First-principles data

r²SCAN+rVV10 gives hexagonal Tm(101̄1) on cubic Cs₂GeF₆(111), lattice match 4 a closest atomic contact across the interface of 2.09 angstrom and a dipole-induced potential shift at the interface of 2.37 eV.

r²SCAN predicts that a (111)-oriented cubic Sc₆In₂O surface [Fm3̄m, no. 225] has an E_vac − E_F of 3.82 eV.

r²SCAN+rVV10 with HSE06 band edges predicts that P-6m2 MoC(10-10) on P-6m2 InSe(0001) (remark: this method failed a lab check: a barrier's change between two metals on one substrate) has an n-SBH of 0.508 eV and a p-SBH of 0.593 eV.

r²SCAN+rVV10 gives cubic SrTe(100) on rhombohedral GaBO₃(101̄4) a work of separation of 0.637 J/m2, a closest atomic contact across the interface of 2.55 angstrom and a dipole-induced potential shift at the interface of -0.889 eV.

r²SCAN+rVV10 predicts that β-TeO₃(011̄2) on tetragonal ZnP₂(001) has a work of separation of 2.96 J/m2, a closest atomic contact across the interface of 1.58 angstrom and a dipole-induced potential shift at the interface of 3.90 eV.

r²SCAN+rVV10 predicts that cubic Rb₂O(111) on hexagonal Na₃P(0001) has a work of separation of 0.721 J/m2, a closest atomic contact across the interface of 2.36 angstrom and a dipole-induced potential shift at the interface of -1.88 eV.

r²SCAN+rVV10 predicts that I4/mmm In(001) on P63mc AlN(11-20) has a closest atomic contact across the interface of 2.28 angstrom and a dipole-induced potential shift at the interface of 0.354 eV.

r²SCAN+rVV10 predicts that monoclinic HfO₂(111̄) on monoclinic Y₂SiO₅(101̄) has a work of separation of 1.65 J/m2, a closest atomic contact across the interface of 2.05 angstrom and a dipole-induced potential shift at the interface of 0.360 eV.

r²SCAN+rVV10 with HSE06 band edges gives P63mc GaN(11-20) on R-3m CaCN2(01-12) a valence band offset of GaN with respect to CaCN₂ of -0.216 eV and a conduction band offset of GaN with respect to CaCN₂ of -1.87 eV.

HSE06 with spin–orbit coupling gives the In₀.₃₇₅Ga₀.₆₂₅As/In₀.₃₁₂₅Al₀.₆₈₇₅As heterojunction, coherently strained to (001)-oriented In₀.₃₇₅Ga₀.₆₂₅As a conduction band offset of In₀.₃₁₂₅Al₀.₆₈₇₅As with respect to In₀.₃₇₅Ga₀.₆₂₅As of 0.760 eV, a valence band offset of In₀.₃₇₅Ga₀.₆₂₅As with respect to In₀.₃₁₂₅Al₀.₆₈₇₅As of 0.348 eV, a calculated E_g(In₀.₃₇₅Ga₀.₆₂₅As) of 0.743 eV and a calculated E_g(In₀.₃₁₂₅Al₀.₆₈₇₅As) of 1.85 eV.

r²SCAN+rVV10 gives tetragonal TiAl(101) on ilmenite-type CaSnO₃(0001) a closest atomic contact across the interface of 2.13 angstrom and a dipole-induced potential shift at the interface of 4.30 eV.

r²SCAN+rVV10 with HSE06 band edges predicts that Rh(001) on BeAl2O4(100) (olivine structure) has an n-SBH of 5.37 eV.